Calculated properties

According to r²SCAN+D3(BJ), a neutral Zr vacancy defect in Zr₂TiGeO₈ (C222) (48-atom cell, from the pure elements) has an E_form of 16.67 eV. According to r2SCAN, a neutral La self-interstitial in La₄RhO₇ (C2/m) (36-atom cell, from the pure elements) has an E_form of -1.69 eV. According to MACE-MPA-0 (machine-learned potential), a neutral O vacancy (next to 1 Sn and 2 Zn) in Sn2ZnO3 (Pmn21) (24-atom cell, from the pure elements) (remark: doubtful: it includes the strain energy of another functional's geometry) has an E_form of 3.41 eV. At the LDA level, a neutral I vacancy in Cs2TeI4 (I4/mmm) (28-atom cell, from the pure elements) (remark: doubtful: it includes the strain energy of another functional's geometry) shows an E_form of 2.13 eV. According to SOGGA, a neutral Zn vacancy defect (site 2 of 4) in Zn₇SSe₆ (Imm2) (28-atom cell, from the pure elements) has an E_form of 3.27 eV. According to OFR2, neutral antisite Ag on the Ca sublattice in CaAg₄P₂ (P4₂/mnm) (28-atom cell, from the pure elements) (remark: doubtful: it includes the strain energy of another functional's geometry) has an E_form of 3.77 eV. According to r2SCAN, neutral antisite Se on the As sublattice (site 2 of 2) in Y₈As₄PSe₃ (R3̄m) (32-atom cell, from the pure elements) has an E_form of -0.31 eV. At the LDA level, a neutral Mo vacancy defect in Ta₂W₂MoN₅ (P6̄m2) (40-atom cell, from the pure elements) (remark: doubtful: it includes the strain energy of another functional's geometry) shows an E_form of -0.40 eV. According to r²SCAN+SOC, neutral antisite C on the Al sublattice in Hf₂TaAlC₃ (R3m) (28-atom cell, from the pure elements) (remark: doubtful: it includes the strain energy of another functional's geometry) has an E_form of 3.73 eV. According to rMS-RPBEl, neutral B in an interstitial position in CoPd₈ (I4/mmm) (27-atom cell, Pd-rich) (remark: doubtful: it includes the strain energy of another functional's geometry) has an E_form of -0.53 eV. At the r2SCAN level, a neutral Ba-on-La antisite in BaLaAuTe3 (P21/m) (24-atom cell, from the pure elements) (remark: doubtful: it includes the strain energy of another functional's geometry) shows an E_form of 1.34 eV. At the WC level, a neutral Ag vacancy defect (site 3 of 3) in NiAg₃In₆ (P3m1) (30-atom cell, from the pure elements) (remark: doubtful: it includes the strain energy of another functional's geometry) shows an E_form of 0.00 eV. At the PET-OMAD-S (machine-learned potential) level, a neutral Sn vacancy defect in ordered PbSnS₀.₅Se₁.₅ (R3̄m) (32-atom cell, from the pure elements) shows an E_form of 0.92 eV. At the r²SCAN+D3(BJ)+SOC level, a neutral Pt vacancy in Sc2Pt2In (P4/mbm) (30-atom cell, from the pure elements) (remark: doubtful: it includes the strain energy of another functional's geometry) shows an E_form of 2.18 eV. At the r²SCAN+SOC level, a neutral Ge vacancy defect (9-fold site) in BaPd₆Ge₄ (P6̄m2) (33-atom cell, from the pure elements) (remark: doubtful: it includes the strain energy of another functional's geometry) shows an E_form of 1.84 eV. According to MS1, neutral antisite Zn on the Hg sublattice (site 1 of 2) in HgZn₂S₃ (R3) (24-atom cell, from the pure elements) (remark: doubtful: it includes the strain energy of another functional's geometry) has an E_form of -1.51 eV. At the PBEsol level, neutral antisite Sn on the Au sublattice (site 3 of 3) in Pd₇Au₆Sn₃ (P4/mmm) (32-atom cell, from the pure elements) shows an E_form of 0.02 eV. At the MACE-MPA-0 (machine-learned potential) level, a neutral As vacancy defect (next to 2 Al and 2 Ga) in GaAlBAs₃ (Imm2) (54-atom cell, from the pure elements) shows an E_form of 1.67 eV. According to PBEsol, a neutral Pt vacancy in PtNi3Al4 (I4/mmm) (32-atom cell, from the pure elements) has an E_form of 2.18 eV. At the PET-OMAD-S (machine-learned potential) level, a neutral Zr vacancy in Zr2AlC (R-3m) (28-atom cell, from the pure elements) shows an E_form of 5.30 eV. According to PBEsol, a neutral In-on-Rb antisite in RbIn4 (I4/mmm) (25-atom cell, In-rich) has an E_form of 0.60 eV. At the rev-vdW-DF2 level, a neutral Pd vacancy (site 3 of 3) in Ca4RhPd3 (P4/mmm) (32-atom cell, from the pure elements) (remark: doubtful: it includes the strain energy of another functional's geometry) shows an E_form of 1.03 eV. According to HSE06, a neutral Cu vacancy in LaCu2F8 (I422) (33-atom cell, from the pure elements) (remark: doubtful: it includes the strain energy of another functional's geometry) has an E_form of 7.11 eV. According to r2SCAN, a neutral Al vacancy defect in Mn₂FeAl (F4̄3m) (32-atom cell, from the pure elements) has an E_form of 2.50 eV. At the PET-OMat-S (machine-learned potential) level, neutral antisite Au on the Ga sublattice in ScAuGa (P6₃/mmc) (36-atom cell, from the pure elements) shows an E_form of 0.10 eV. At the r²SCAN+SOC level, neutral antisite Au on the Pd sublattice (next to 10 Au and 2 Pd) in Pd₃Au₇ (C2/m) (30-atom cell, Au-rich) (remark: doubtful: it includes the strain energy of another functional's geometry) shows an E_form of -0.15 eV. According to r2SCAN, a neutral Ge vacancy defect (next to 1 Ge and 3 Si) in SnGeSi₄ (P3m1) (36-atom cell, from the pure elements) has an E_form of 0.87 eV. According to HSE06, a neutral Sc vacancy defect (site 4 of 5) in MgSc₁₄Hf (P4/mmm) (32-atom cell, from the pure elements) (remark: doubtful: it includes the strain energy of another functional's geometry) has an E_form of 1.95 eV. At the PBEsol level, a neutral Cu vacancy in BaCuO2 (P4/mmm) (32-atom cell, from the pure elements) shows an E_form of 1.26 eV. According to MACE-MPA-0 (machine-learned potential), a neutral Bi vacancy defect in Hf₆GaBi₂ (P6̄2m) (27-atom cell, from the pure elements) has an E_form of 2.85 eV. At the SOGGA level, a neutral Al vacancy defect (next to 1 As and 3 P) in ordered In₀.₅Al₀.₅P₀.₇₅As₀.₂₅ (P3m1) (32-atom cell, from the pure elements) (remark: doubtful: it includes the strain energy of another functional's geometry) shows an E_form of 4.44 eV. At the LDA level, a neutral Sn vacancy defect (next to 4 S and 2 Se) in VSn₃S₆Se₂ (Cm) (24-atom cell, from the pure elements) (remark: doubtful: it includes the strain energy of another functional's geometry) shows an E_form of 2.89 eV.